With mBEEF, we obtain for Na2Li2PtO4 in C2/m (remark: doubtful: the cell isn't fully relaxed) an energy of formation of -1.60 eV per atom.